* stannite CuMn2InSe4, -0.5% uniaxial strain along [110]: DFT-PBEsol magnetic moment 0.0 μB per atom
* Ru3Co3Ni (I4mm): DFT-PBEsol (remark: doubtful) magnetic moment 0.5 μB per atom
* BaCoNi3O8 (R-3m): DFT-HSE06 magnetic moment 0.1 μB per atom
* CaLa2RhO6 (R-3), -2.25% biaxial strain in the (0001) plane, other dimensions held: DFT-PBEsol magnetic moment 0.1 μB per atom
* BaCrF6 (Fm-3m): HSE12s magnetic moment 0.2 μB per atom
* CoPd (P4/nmm): PBEsol+SOC magnetic moment 1.0 μB per atom [experiment: CoPd (phase not stated): saturation moment per atom 1.16 μB]
* MnAlSbS (R3m): TASK (remark: not the ground state) magnetic moment 1.3 μB per atom
* Nb3Co8Zn (P3m1): DFT-HSE06 magnetic moment 1.3 μB per atom